First-principles data

According to PBEsol, GeSi6C7 (space group I-4m2) has a wavenumber of the lowest-lying optical phonon at the Brillouin zone centre (negative if imaginary) of 148.2 1/cm.
According to HSE06, W$_{3}$Rh$_{5}$ intermetallic (space group Amm2, #38) has a density of electronic states g(E) within roughly 0.2 eV on either side of the Fermi level of 0.585 states/eV per atom, an isotropic shear modulus μ (Hill approximation) of 167.5 GPa, a Hill Young's modulus E$_{H}$ of 429.0 GPa, a Voigt-Reuss-Hill Poisson ratio ν$_{VRH}$ of 0.281, a longitudinal sound velocity v$_{l}$ (polycrystalline) of 5.926 km s⁻¹ and a S-wave velocity of the polycrystalline material of 3.273 km s⁻¹.